{"compound": "bare W(110)", "system": "one impact of a neutral 50 eV Ar atom, incident along the normal, aimed at a point 0.1 Å from the middle of the widest gap between the top atoms, on a line that passes 1.57 Å from W at the top and 1.73 Å from W at the top, slab at 0 K, depths below the host's highest atom, negative above it", "method": "r2SCAN molecular dynamics", "remark": "one trajectory, not a mean", "instantaneous slab kinetic energy (t = 28.1 fs) [eV]": 3.39, "instantaneous slab kinetic energy (t = 34.8 fs) [eV]": 9.57, "instantaneous slab kinetic energy (t = 39.3 fs) [eV]": 14.85, "instantaneous slab kinetic energy (t = 61 fs) [eV]": 26.34, "instantaneous slab kinetic energy (t = 93 fs) [eV]": 18.89, "instantaneous slab kinetic energy (t = 112.5 fs) [eV]": 15.39}
{"compound": "metallic silver (Ag)", "system": "v_{Ag}-Mo_{Ag} complex, minimum-energy geometry along the jump path", "method": "DFT (PBEsol)", "site-projected magnetic moment at the solute, μ_solute [Bohr magnetons]": 2.0, "defect-induced change in total magnetic moment [Bohr magnetons]": 2.9}
{"compound": "bare InAs(110)", "system": "band of the rock of CH3 bonded to Si (the highest in wavenumber of 3 such; 3 modes per cell) at the reacting site after the step SiMe3(NMe2) → SiMe3* + NMe2*, 1.6 nm² cell", "method": "DFT (PBEsol)", "remark": "not checked against measurements; the product may have lower forms; rough, from few k-points", "IR intensity per cell summed over both in-plane directions [km/mol]": 390}
{"compound": "elemental silicon (Si)", "system": "Bi_{Si}-Au_{Si} complex, charge +1, spin 3/2, about C3v symmetry, nucleus: Si with 4 Si at 2.35 to 2.36 Å, 5.69 Å from the atom with the most spin, mean of 3 alike", "method": "r2SCAN on HSE06 geometries", "remark": "the ground state is unsure; the isotropic part lacks core polarization", "isotropic part of the ²⁹Si hyperfine tensor [MHz]": -7.94, "anisotropic ²⁹Si hyperfine constant b (A∥ = a + 2b) [MHz]": -1.79}
{"compound": "the gas-phase protolysis Ti(N(CH3)2)3Cp + HCOOH → Ti(N(CH3)2)3(HCOO) + CpH", "method": "transition-state theory with Eckart tunneling on PW6B95-D3(BJ)//ωB97X-D3(BJ)", "remark": "the same calculation in ωB97M-V missed its lab check on rates; part of the path wasn't followed, so the barrier may be higher", "log10 k_HPL at 100 °C (k in cm³/molecule/s)": -25.7, "log10 k_HPL at 200 °C (k in cm³/molecule/s)": -23.6, "log10 k_HPL at 300 °C (k in cm³/molecule/s)": -22.1, "log10 k_HPL at 400 °C (k in cm³/molecule/s)": -21.0}
{"compound": "non-crystalline In–Ga–Zn oxide with [In]:[Ga]:[Zn] = 1:4:1", "system": "In atom (bonded to 5 O; 3.76 Å from the defect) at interstitial H (charge -1; as H on metal; nearest metals Ga at 1.7 Å, Ga at 1.8 Å, Ga at 2.7 Å, Ga at 2.9 Å and Zn at 3.2 Å)", "method": "HSE06 on r2SCAN geometries", "remark": "such values missed their lab check, which had only other elements; a learned potential made the glass; usually not the lowest form at this charge", "¹¹⁵In nuclear quadrupole coupling constant (C_Q) [MHz]": -305}
{"compound": "gaseous Ni(CH3CH(CH3)O)(acac)", "system": "acac: acetylacetonate", "method": "PW6B95-D3(BJ)//ωB97X-D3(BJ)", "remark": "the singlet is spin-contaminated, so the true gap may be twice this", "singlet–triplet energy difference (singlet minus triplet) [kJ mol⁻¹]": 30.0}
{"compound": "β-Si3N4(0001) with 6.0 OH and 6.0 NH per nm²", "system": "band of the rock of CH3 bonded to N (the 2nd highest in wavenumber of 3 such; 3 modes per cell) at the reacting site after the step O-H* + Hf(NMe2)4 → O-Hf(NMe2)3* + HNMe2, 1.5 nm² cell", "method": "r2SCAN+rVV10", "remark": "such values missed their lab check in r2SCAN+rVV10; the product may have lower forms", "intensity-weighted band centre (harmonic) [1/cm]": 1151, "harmonic frequency with H replaced by D [1/cm]": 924}
{"compound": "hydroxylated (0001) surface of hexagonal La2O3 with 10.0 OH groups per square nanometer", "system": "band of the antisymmetric La-O stretch of O bonded to Hf and three La (one mode per cell) at the reacting site after the step O-HfCl3* + H2O → O-HfCl2(OH)* + HCl (earlier: HfCl4 binds at O-H and loses Cl as HCl), 1.2 nm² surface cell", "method": "rev-vdW-DF2", "remark": "one of several forms of this termination; the product may have lower forms", "mean length of the bonds involved in the stretch [angstrom]": 2.474}
{"compound": "elementary step CH3CH2OH* + Cl* ⟶ CH3CH2O* + HCl* on Cl-precovered Ir(111) at 7.8 Cl per nm²", "system": "supercell area of 1.03 nm²", "method": "optB88-vdW//rev-vdW-DF2", "remark": "the same calculation in rev-vdW-DF2 missed its lab check on clean surfaces' barriers; the barrier may be too high, as the path starts above the reactants' lowest state; the layer rearranges into a higher form than its reference, and a lower one may exist; the search may have missed a lower arrangement of the layer; it binds differently on the clean surface", "TS energy shift, covered minus clean surface, gas-referenced [eV]": 1.03}
{"compound": "AlN, layered hexagonal, buckling suppressed by constraint, cation-site dopants In (8.33%) and Lu (8.33%)", "system": "0 GPa, Al40In4Lu4N48 quasirandom supercell, single configuration", "method": "HSE06 on r2SCAN+rVV10 geometries", "remark": "not checked against measurements", "relative energy with respect to the wurtzite phase [meV per formula unit]": 253.0}
{"compound": "ordered Hf0.5Zr0.5O2", "space_group": "Pc", "system": "H_{i}-C_{O} complex, on the O sublattice with 1 Hf and 2 Zr neighbours, average bond length 2.11 Å, total magnetization 0 μB for q = +1 and 1 μB for q = 0", "method": "HISS", "remark": "a lower electronic state was found; one charge is never the lowest (negative U); from an extrapolated curve; such values missed their lab check", "E_rel (q = 0, from the q = +1 geometry) [eV]": 3.63}
{"compound": "alpha-quartz SiO2", "space_group": "P3221", "system": "Re on Si's site, charge +1, spin 1, about C2 symmetry, nucleus: O with 2 Si at 1.60 to 1.62 Å, 3.52 Å from the atom with the most spin, mean of 2 alike", "method": "r2SCAN on HSE06 geometries", "remark": "in a test radical the isotropic part was over 25% off the all-electron value", "isotropic ¹⁷O hyperfine constant A_iso [MHz]": -0.45, "anisotropic ¹⁷O hyperfine coupling constant b (A∥ = a + 2b) [MHz]": -0.29}
{"compound": "gas-phase reaction of IrCl3 with HI giving the oxidative-addition product IrHCl3I", "method": "r2SCAN-D4//ωB97X-D3(BJ)", "remark": "the same calculation in ωB97M-V missed its lab check on activation energies; strong spin-orbit coupling is left out", "H(TS) − H(separated reactants) at 298 K on the triplet (S = 1) surface [kJ mol⁻¹]": -50.9}
{"compound": "germanium (Ge)", "space_group": "Fd-3m", "system": "Si dopant at an Ge lattice site, 1/2⟨110⟩{001} Lomer edge dislocation,, Burgers vector 1/2⟨110⟩, line along ⟨110⟩, glide plane (001), core structure: 5/7 ring, one defect per 16.1 Å of line", "method": "HSE06 on r2SCAN geometries", "remark": "not checked against measurements; an electronic state is unsure; the crystal between the cell's cores is strongly sheared", "most stable charge state at the dislocation core with the Fermi level 12% of the way up the gap [e]": 0.00, "most stable charge state in the bulk with the Fermi level 12% of the way up the gap [e]": 0.00}
{"compound": "initially bare Al(110), then modified (added O: 6.7 per nm²)", "system": "recoil ejection of Al from the surface, kick along the outward normal to the Al atom, which has 7 Al-Al and 4 Al-O bonds to the surface and lies 1.75 Å below the highest atom, 0.90 nm² cell at 0 K, one trajectory after a recoil of 8.683 eV", "method": "r2SCAN molecular dynamics", "net upward shift of the aluminum atom 6.97 fs into the trajectory [angstrom]": 0.54, "net upward shift of the aluminum atom 14.47 fs into the trajectory [angstrom]": 1.07, "net upward shift of the aluminum atom 21.32 fs into the trajectory [angstrom]": 1.52, "net upward shift of the aluminum atom 30.89 fs into the trajectory [angstrom]": 2.05, "net upward shift of the aluminum atom 41.97 fs into the trajectory [angstrom]": 2.58, "net upward shift of the aluminum atom 52.51 fs into the trajectory [angstrom]": 3.03}
{"compound": "gaseous SbH2(tBu)", "system": "name: (tert-butyl)dihydridoantimony", "method": "G0W0@ωB97X-D3(BJ)//ωB97X-D3(BJ)", "remark": "not checked against measurements", "ionization energy of occupied level 2, counted from the highest, degenerate levels grouped [eV]": 10.3, "ionization energy of occupied level 3, counted from the highest, degenerate levels grouped [eV]": 11.7, "ionization energy of occupied level 4, counted from the highest, degenerate levels grouped [eV]": 12.0, "ionization energy of occupied level 5, counted from the highest, degenerate levels grouped [eV]": 13.3, "ionization energy of occupied level 6, counted from the highest, degenerate levels grouped [eV]": 13.9, "ionization energy of occupied level 7, counted from the highest, degenerate levels grouped [eV]": 15.2}
{"compound": "clean m-HfO2(001)", "system": "surface O atom (bonded to 2 Hf, and to Si of the adsorbate; 0.3 Å above the adsorbate-free surface's top heavy atom) beside reacted Si2Cl6 (split into Cl4Si2 (on O) and 2 × Cl (on Hf)), at a coverage of 0.95/nm²", "method": "r2SCAN on r2SCAN+rVV10 geometries", "remark": "the surface is metastable, as it has a lower form; other products may be lower", "Bader charge on O in the ground state [e]": -1.50, "net Bader charge of the core-ionized oxygen atom, core-hole charge included [e]": -0.89}
{"compound": "hydroxylated monoclinic ZrO2(-111), with 4.5 bridging OH per nm²", "system": "surface O atom (bonded to H and Zr, and to Si of the adsorbate; 0.2 Å above the adsorbate-free surface's top heavy atom) beside intact adsorbed SiH2Cl2, coverage 0.75 per nm²", "method": "HSE06 ΔSCF on r2SCAN+rVV10 geometries", "remark": "its lab check passed, but had no case like this; at best metastable, as a reacted form is lower; a bond of the surface opens", "E_B(O 1s) (adsorbate-free surface E_vac = 0, calibrated to one experimental line) [eV]": 536.94, "O 1s binding energy shift relative to the substrate peak [eV]": 2.30}
{"compound": "the gas-phase protolysis GeH4 + HBr → GeH3Br + H2", "method": "PW6B95-D3(BJ)//ωB97X-D3(BJ)", "ΔH of reaction at 298 K [kJ mol⁻¹]": -64.5}
{"compound": "ordered ZnSe0.25S0.75", "space_group": "P-43m", "system": "Br_{Se}, alloy with an ordered atomic arrangement", "method": "DD-RSH-CAM", "distance between Br and its nearest neighbor Zn in the +1 charge state [angstrom]": 2.59, "Br dopant offset from the lattice site at q = +1 [angstrom]": 0.00}
{"compound": "N_O defect near the interface between amorphous HfO2 and the amorphous InGaZn4O7 beneath it", "system": "distance to interface 2 = 2.8 Å, in a-HfO2, nearest neighbors 3 × Hf, 1 × Zn", "method": "HSE06 hybrid DFT", "remark": "one site in one model; shallow levels aren't counted; includes a wider rearrangement of the stack; a more oxidized form may be more stable", "equilibrium trap charge state with E_F at E_v of a-InGaZn4O7 [e]": 5, "stable charge q with the Fermi energy at the amorphous InGaZn4O7 conduction-band edge [e]": -1}
{"compound": "amorphous indium-zinc oxide (1:5 In:Zn)", "system": "O atom (of a hydroxyl; neighbours Zn at 1.97 Å (which has 4 O), Zn at 2.01 Å (4 O), Zn at 2.06 Å (4 O); H at 1.006 Å; 1.01 Å from the defect) at interstitial H (charge +1; as a hydroxyl; nearest metals Zn at 2.2 Å, Zn at 2.3 Å, Zn at 2.4 Å, Zn at 2.5 Å and Zn at 2.6 Å)", "method": "LAK ΔSCF on r2SCAN geometries", "remark": "a learned potential made the glass; without the cell's charged background, about 0.2 eV higher per unit of positive charge", "E_B(O 1s) − ⟨E_B(O 1s, defect-free film)⟩ [eV]": 1.81}
{"compound": "aluminium nitride (AlN)", "system": "Li_{Al}-Ge_{Al} complex, charge 0, spin 1/2, about Cs symmetry, nucleus: N with 4 Al at 1.89 to 1.90 Å, 2.88 Å from the atom with the most spin", "method": "HSE06 hybrid DFT", "¹⁴N Fermi contact hyperfine constant [MHz]": 3.46, "¹⁴N anisotropic hyperfine constant b (A∥ = a + 2b) [MHz]": 2.49, "quadrupolar coupling constant C_Q for nitrogen-14 [MHz]": 0.19, "electric field gradient asymmetry parameter": 0.27, "spin density integrated over the atom's Voronoi cell [electrons]": 0.043, "N_s↑ − N_s↓ in the atom's PAW sphere [electrons]": 0.002}
{"compound": "hydroxylated (001) surface of anatase TiO2 with 4.7 terminal OH groups per nm²", "system": "Cl atom (bonded to Ti, and to Ti of the surface; accepting an H bond from O; one of 2 alike) of intact adsorbed TiCl4, at a coverage of 0.78/nm²", "method": "HSE06 ΔSCF on r2SCAN+rVV10 geometries", "remark": "its lab check passed, but had no case like this; the real surface's full reconstruction is left out; a bond of the surface opens", "E_B(Cl 2p3/2) (adsorbate-free surface E_vac = 0, calibrated to one experimental line) [eV]": 204.76}
{"compound": "product complex for the gas-phase ligand-exchange reaction Ta(CH3O)5 + Si2H6 → TaH(CH3O)4 + CH3OSiH2SiH3", "system": "calculated as a singlet", "method": "PW6B95-D3(BJ)//ωB97X-D3(BJ)", "remark": "not checked against measurements", "enthalpy at 298 K with respect to the infinitely separated reactants [kJ mol⁻¹]": -4.8}
{"compound": "Bi diffusion along the coincidence interface of Cu(111) with Ti-terminated TiN(111)", "system": "matched at 4:3 surface cells, rotated by 30°, TiN strained by -2.4% and -2.4%", "method": "DFT (PBEsol)", "remark": "the same calculation in r2SCAN missed its lab check; an idealized interface", "excess energy of Bi on a substitutional site over the most favorable Bi configuration there [eV]": 0.00, "E(Bi_Cu + V_Cu pair) − E(most stable Bi state there) [eV]": 0.17}
{"compound": "wurtzite GaN(0001) thin-film capacitor with its top and bottom V(110) electrodes shorted together", "system": "single domain, 8 cation planes thick, bcc V strained to the film's lattice", "method": "LDA on r2SCAN+rVV10 geometries", "remark": "the same calculation in r2SCAN+rVV10 missed its lab check; an interface reacted; a band edge is near the Fermi level in r2SCAN+rVV10, so carriers may spill into the film; includes any change in the interface's bonding", "change in the interfacial barrier E_C − E_F on ferroelectric switching (P away from minus toward the electrode) [eV]": -1.04}
{"compound": "hafnon (hafnium(IV) silicate)", "system": "Sb_{i}, minimum-energy geometry along the jump path", "method": "DFT (PBEsol)", "remark": "a rival form or path lies close; not checked against measurements", "Ω_rel for q = +3 with E_F at the valence-band maximum [Å3]": 24.0, "relaxation volume of the defect with charge +3, electron chemical potential at the CBM [Å3]": 35.0}
{"compound": "wurtzite GaN", "space_group": "P63mc", "system": "B on Ga's site next to interstitial Be, charge +1, spin 1/2, about Cs symmetry, nucleus: Ga with 4 N at 1.91 to 2.11 Å and 1 Be at 2.54 Å, 3.45 Å from the atom with the most spin, mean of 2 alike", "method": "r2SCAN on HSE06 geometries", "remark": "this charge is never the stable one", "nuclear quadrupole coupling constant (NQCC) of gallium-69 [MHz]": 40.1, "spin density integrated over the atom's Voronoi cell [electrons]": 0.007}
{"compound": "amorphous indium-gallium oxide (3:1 In:Ga)", "system": "nearest metal to an H on metal at an O vacancy holding two H (charge +2)", "method": "HSE06 ΔSCF on r2SCAN geometries", "remark": "not checked against measurements; a learned potential made the glass; without the cell's charged background, about 0.2 eV higher per unit of positive charge; some sites include a lasting rearrangement of the glass", "site-averaged Ga 2p CLS (5 Ga sites, site BE minus mean Ga BE in the defect-free film) [eV]": 0.17, "Ga 2p XPS binding-energy shift from the element's average in the defect-free film (lowest of 5 sites occupied by Ga) [eV]": -0.21, "shift in Ga 2p core-electron binding energy (ΔCEBE) from the Ga average of the film without defects, maximum of 5 gallium sites [eV]": 0.54}
{"compound": "gaseous WCl5(NHtBu)⁺", "system": "doublet, cation of: (tert-butylamido)pentachlorotungsten", "method": "ωB97X-D3(BJ)", "remark": "the ion is at best metastable", "zero-point vibrational energy (ZPVE) [eV]": 3.975}